Calculated properties

According to DFT-LDA, Bi1 N2 Sb1 Sr6 (Fm-3m) has an atomic volume of 26 Å³ per atom.
At the r²SCAN+SOC level, As1 La2 Te1 (P4/mmm) shows an atomic volume of 32 Å³ per atom.